Computed values

Task: estimate the RPBE result for Cu4ZnAl (Amm2) (slab: large) (remark: +1.18 eV on another face).
Answer: DFT-RPBE CH3 adsorption energy 0.85 eV

Q: What does r²SCAN give for ScTi2N2 (R-3m)?
A: The volume per atom is 12 Å3/atom.

Task: estimate the HSE result for Na2Ba3Sr3Ca2B6N12 (P-1).
Answer: formation energy per atom -1.1 eV/atom

Q: What does r²SCAN give for CdZr4N3 (P63/mmc)?
A: The density is 7.32 g/cm³, the energy relative to competing phases is 10 meV per atom, the cohesive energy per atom is 6.28 eV/atom and the density of states at the Fermi energy is 0.44 per eV per atom.

Q: What does r2SCAN+rVV10 give for Mg2In2SeS4 (P-3m1)?
A: The formation energy per atom is -1.1 eV/atom.

Q: What does r²SCAN give for Sc2Ge2O7 (P41212)?
A: The volume per atom is 12 Å3/atom.

Task: estimate the r2SCAN+rVV10 result for rock-salt ScP (Fm-3m).
Answer: density 3.38 g/cm³, energy relative to competing phases -273 meV per atom, cohesive energy per atom 5.59 eV/atom and density of states at the Fermi energy 0.10 per eV per atom
In experiments on ScP (Fm-3m), the density is 3.28 g/cm³ (X-ray) and the cohesive energy is 1062 kJ/mol (heats of formation).

Q: What does r²SCAN give for Y4AgHg3 (Im-3m)?
A: The calculated bandgap energy is 0.0 eV.

Task: estimate the the RPA on formation and cohesion (on r2SCAN's orbitals) result for rock salt SrSe.
Answer: E_f (RPA) -2.37 eV/atom and RPA atomization energy per atom 4.32 eV/atom
Measurements on it find a formation enthalpy of -385.8 kJ/mol (298 K) and a cohesive energy of 776 kJ/mol (heats of formation).

Q: What does HSE give for As2P2S7 (P21/c)?
A: The calculated min. direct gap is 3.40 eV and the calculated SOC-corrected band gap is 3.27 eV.

Task: estimate the r2SCAN+U result for TaMoO4 (Cmmm).
Answer: shear modulus of elasticity 87 GPa and Young's modulus 231 GPa

Task: estimate the r²SCAN result for Na2ThOs4Si4 (I4/mmm).
Answer: volume per atom 18 Å3/atom

Task: estimate the r2SCAN+U result for LiCuO2 (Cmcm).
Answer: total magnetic moment per atom 0.0 μ_B/atom

Q: What does r²SCAN give for KTi18Ga6C9O6 (P-31m)?
A: The volume per atom is 13 Å3/atom.

Task: estimate the OFR2 result for NiPd3Sb4 (P2/m).
Answer: total magnetic moment per atom 0.0 μ_B/atom

Q: What does r²SCAN give for a neutral V_{Ca} center in Ca2AgCd3As4 (P-3m1)?
A: The total magnetic moment difference (cell with one vacancy minus perfect cell) is 0.00 μB.

Q: What does r²SCAN give for Mo3Te3I (R-3)?
A: The shear modulus of elasticity is 16 GPa and the Young's modulus is 41 GPa.

Q: What does HSE give for MgZnAl2GeTe3 (Pc) (carriers: holes)?
A: The minimum effective mass of holes over all directions at the HSE06 level is 0.23 mₑ, the largest eigenvalue of the HSE06 hole effective mass tensor is 2.42 mₑ, the assured hole DOS mass mdh calculated with the HSE06 hybrid functional is 0.47 mₑ, the hole Fermi surface complexity factor (HSE06) is 1.3, the assured valence-band Fermi surface complexity factor Nv*K* from HSE06 is 1.3 and the smallest HSE06 direct gap between the top two valence bands near the band edge is 0.15 eV.

Q: What does r²SCAN give for the (107) surface of Ho3Ga8 (Immm)?
A: The surface formation energy is 0.9 J/m2.

Q: What does r²SCAN give for the (001) face of WMo2Ni3Pd3 (Pmmn) (ISPIN = 1)?
A: The work function is 5.0 eV.

Task: estimate the r²SCAN result for CaAl2ThO6 (P21/m).
Answer: formation energy per atom -3.6 eV/atom

Task: estimate the r²SCAN result for Ba8Ta16PoO23(PO4)16 (C2).
Answer: total magnetic moment per atom 0.0 μ_B/atom

Q: What does r²SCAN give for the (011) face of LiYbYWO6 (P21)?
A: The surface formation energy is 1.1 J/m2.

Q: What does r2SCAN+U give for BeNiAl3BO8 (Pmc21)?
A: The total magnetic moment per atom is 0.0 μ_B/atom.